Simulation summary

crystal & space group & method & result \\
\hline
Cu$_{3}$TlTe$_{3}$ & R$\bar{3}$ & r²SCAN+rVV10 & ⟨V$_{Bader}$⟩(Tl) 30.4 Å3; ⟨V$_{Bader}$⟩(Cu) 14.7 Å3; ⟨V$_{Bader}$⟩(Te) 34.6 Å3 \\
Ga$_{5}$Ca$_{3}$ & Cmcm & r²SCAN & ⟨V$_{Bader}$⟩(Ca) 14.9 Å3; ⟨V$_{Bader}$⟩(Ga) 26.5 Å3 \\